Calculations on Ce on Al's site in GaAl7N8 (Cm) (an ordered alloy, on the 4b site with 4 N neighbours at a mean 1.89 Å) with r²SCAN yield a d_min(Ce–N), q = +1 of 2.16 Å, a magnitude of the Ce displacement from its lattice site for defect charge +1 of 0.05 Å, a d_min(Ce–N), q = 0 of 2.22 Å, a magnitude of the Ce displacement from its lattice site for defect charge 0 of 0.02 Å, a d_min(Ce–N), q = -1 of 2.26 Å and a magnitude of the Ce displacement from its lattice site for defect charge -1 of 0.03 Å.